Computed values

| Crystal | Symmetry | Functional | Largest principal Born charge of Mo [e] |
|---|---|---|---|
| YMoO3 | Pnma | derived from Berry phases for the Born charges (r2SCAN+U) | 3.53 |